First-principles data

According to RPBE//rev-vdW-DF2, Ru(PhEt)(chd) adsorbed on Ru(0001) precovered with 10.1 H per nm² (1.59 nm² cell, PhEt: ethylbenzene, chd: 1,3-cyclohexadiene) (remark: the same calculation in rev-vdW-DF2 missed its lab check on clean surfaces; the search may have missed a lower arrangement of the layer) has a surface binding energy of the adsorbate, E_b (negative if bound) of 0.78 eV and a ΔE_ads relative to the clean surface (positive = weaker adsorption) of 0.39 eV.

According to PBEsol (partly with r2SCAN force constants) + T-matrix and Boltzmann transport, the point defect Al_Zn in indium gallium zinc oxide in R3m (ordered cell, q = +1, no phonon-electron scattering, isotropic average) (remark: the same calculation in r2SCAN missed its lab check on dopants that give free carriers; the defect's scattering is probably a little low; the real, disordered material conducts heat much less well) has a κ_L at 300 K with 1 × 10¹⁷ defects/cm³ of 23.2 W/(m K), a lattice component of the thermal conductivity at 300 K with 1 × 10¹⁸ defects per cm³ of 23.2 W/(m K), a κ_ph (T = 300 K, n_def = 1 × 10¹⁹ cm⁻³) of 23.0 W/(m K), a lattice thermal conductivity κ_L (300 K, 1e20 defects/cm³) of 21.2 W/(m K) and a lattice thermal conductivity at 300 K for a defect concentration of 1 × 10²¹ cm⁻³ of 14.9 W/(m K).

According to r2SCAN+rVV10, RuCp2 adsorbed on amorphous SiO2 with 4.1 OH per nm² (non-dissociative adsorption, θ = 0.69 nm⁻²) (remark: one small patch, and a learned potential made the glass; the surface is metastable, as it has a lower form) has an adsorbate net charge from Bader analysis of 0.11 e and a VL shift upon adsorption of -0.31 eV.

At the GGA-PBEsol level, atomic hydrogen adsorbed on the (111) surface of copper in Fm-3m (surface: vicinal (557) (no reconstruction), step: type A (close-packed, square microfacet), terrace width: 12.4 Å, coverage: 1 H per 7.6 Å of step, site: terrace-center fcc, coordination: 3 terrace Cu) shows a vertical distance above the unrelaxed terrace plane of 0.93 Å and a shortest H-Cu interatomic distance of 1.72 Å.